crystal, symmetry, case, theory, remark, result, experimental value
Co₂Ni₃As₂, "Ibam, orthorhombic", -, DFT (r2SCAN), -, density 9.07 g/cm3; ΔE vs. competing phases 110 meV per atom; E_coh per atom 4.27 eV atom⁻¹; DOS at E_F 0.54 per eV per atom, -
BaRhSiH, P4/nmm, (001) surface, DFT (r2SCAN), -, WF 2.68 eV, -
CaNpO₄, "C2/m, monoclinic", -, r²SCAN+U, -, max. atomic moment 0.98 Bohr magnetons; spontaneous magnetization 0.15 T; energy by which FM order is favored over the best competing order 2 meV per magnetic atom, -
TaPdPt₂, "P2₁/m, monoclinic", -, DFT (r2SCAN), -, mean atomic volume 15.4 Å3/atom, -
Na₂In₃Ge₃, "P6₃cm, hexagonal", start: r²SCAN, G0W0@r²SCAN, -, inelastic lifetime τ of 2 eV electrons in the G0W0 approximation 12.5 fs; G₀W₀ IMFP for 2 eV electrons 8.2 nm; G0W0 quasiparticle lifetime of holes 2 eV below the Fermi level 2.6 fs; hot-hole inelastic mean free path λ_h at 2 eV from one-shot GW 1.7 nm; G₀W₀ IMFP for 5 eV electrons 1.6 nm, -
CsHgSbTe3, P21/m, -, DFT (r2SCAN), -, magnetic moment per atom 0.00 μB per atom, -
InGa₃Bi₃As, "R3m, rhombohedral", -, DFT (r2SCAN), -, shear modulus 24 GPa; Young's modulus E 61 GPa, -
Mg4Zr13O30, P-1, -, DFT (r2SCAN), -, electronic contribution to the dielectric constant from r2SCAN 4.51, -
scheelite CaWO₄, -, -, hybrid DFT (HSE06), -, computed band-gap energy 5.83 eV, -
Cs₄KNiO₄, "Pbca, orthorhombic", -, r²SCAN+U, -, bulk modulus K 23 GPa, -
SmBi₃(2 2 1) surface, "Pm-3m, cubic", -, r²SCAN+rVV10, perhaps lowered by a distortion, surface energy γ 0.56 J/m2, -
MgSnO₂F₂, "Pmma, orthorhombic", element: Sn, "PBEsol, harmonic", -, "lowest Γ-point optical phonon frequency (PBEsol, negative if imaginary) 54 cm^-1; highest Γ-point phonon frequency without LO-TO splitting (PBEsol) 753 cm^-1; lowest phonon frequency at cell-doubling q-points (PBEsol, negative if imaginary) 23 cm^-1; most negative imaginary-mode wavenumber calculated with the PBEsol functional (0 if none) 0 cm^-1; PBEsol highest phonon frequency ω_max 754 cm^-1; ⟨ω_ph⟩ from PBEsol 335 cm^-1", -
LiBe₂InTe₄, "I-4, tetragonal", -, r²SCAN+rVV10, -, computed band-gap energy 1.62 eV, -
TaNbO₃F₃(01-12) surface, "R3m, rhombohedral", -, DFT (r2SCAN), -, surface energy γ 0.92 J/m2, -
HgGe₆SiSb₂, "I-4m2, tetragonal", -, DFT (r2SCAN), -, formation energy from the elements 0.09 eV atom⁻¹, -
GeO(SeO3), Pnma, -, r²SCAN+D4, -, density 4.88 g/cm3; ΔE vs. competing phases 86 meV per atom, -
TiSn3O6, R3, -, hybrid DFT (HSE06), -, computed minimum vertical gap between the valence and conduction bands 2.52 eV; computed fundamental gap including spin–orbit effects 2.46 eV, -
LiNiSi, Pnma, -, DFT (r2SCAN), -, formation energy from the elements -0.44 eV atom⁻¹, -
CrRu₅B₁₂, "P-62m, hexagonal", -, DFT (r2SCAN), -, mean atomic volume 8.7 Å3/atom, -
Rh2O3, Ia-3, -, hybrid DFT (HSE06), -, magnetic moment per atom 0.00 μB per atom, -
SnSb₂, "P4/nmm, tetragonal", -, r²SCAN+rVV10, -, formation energy from the elements 0.02 eV atom⁻¹, -
SrGe₈(0001) surface, "P-3m1, trigonal", -, DFT (r2SCAN), -, WF 2.05 eV, -
Ca₄(O₂)F₆, "Cmmm, orthorhombic", -, r²SCAN+rVV10, -, bulk modulus K 93 GPa, -
MgCuSb, I-4c2, (100) surface, DFT (r2SCAN), may be polar, surface energy γ 0.66 J/m2, -
BaTeF(1 1 2) surface, "P4/nmm, tetragonal", -, DFT (r2SCAN), -, WF 3.50 eV, -
InTaO₃, "R3m, rhombohedral", -, r²SCANh, -, magnetic moment per atom 0.00 μB per atom, -
Ni3MnO4, Pm-3m, -, r²SCAN+U, -, magnetic moment per atom 0.00 μB per atom, -
SrTa₂Si₄O₁₄, "Cm, monoclinic", -, DFT (r2SCAN), -, electronic contribution to the dielectric constant from r2SCAN 3.06, -
ZnNb₄S₈, "F-43m, cubic", -, r²SCAN+rVV10, -, mean atomic volume 19.2 Å3/atom, -
bct Sn, I4/mmm, -, r²SCAN+rVV10, -, density 7.33 g/cm3; ΔE vs. competing phases 176 meV per atom; E_coh per atom 3.24 eV atom⁻¹; DOS at E_F 0.50 per eV per atom, "Sn (body-centred tetragonal, I41/amd): density = 7.28 g/cm³; Sn (tetragonal, I41/amd): cohesive energy = 3.14 eV per atom"
MnFe(3 1 0) surface, "Pm-3m, cubic", -, DFT (r2SCAN), -, surface energy γ 2.14 J/m2, -
Ca₃YB₈O₁₅N, "P6₃, hexagonal", -, hybrid DFT (HSE06), -, computed band-gap energy 5.59 eV, -